Simulation summary

When hexagonal TiRaSi₃O₉ (P6̄c2) is calculated with DFT (r2SCAN), the energy above hull is 0.0 meV/atom, the cohesive energy is 6.45 eV/atom, the density is 4.35 g/cm³ and the formation energy with spin-orbit coupling is -3.187 eV/atom.